First-principles data

formula & system & functional & remark & d_min(O–Ga) [Å] & longest O–Ga bond [Å] & oxygen–aluminum bond distance to the adsorbate [Å] \\
\hline
hydroxylated β-Ga2O3(010), with 5.8 terminal OH and 5.8 bridging OH per nm² & surface O atom (bonded to 2 Ga, and to Al of the adsorbate; 1.8 Å below the adsorbate-free surface's top heavy atom) beside the adsorbed product of the step O-H* + AlCl3 → O-AlCl2* + HCl, coverage 0.73 per nm² & r2SCAN+rVV10 & the product may have lower forms & 1.81 & 1.93 & 1.82 \\